compound	space group	system	theory	frequency of the lowest Γ-point optical mode (negative values denote imaginary frequencies) [cm⁻¹]
L12 TiPd3	Pm-3m	(001)-plane biaxial strain: -2%	SevenNet-l3i5 (machine-learned potential)	61.92
CsRbMg2Bi2	P4mm	-	MACE-MPA-0 (machine-learned potential)	48.73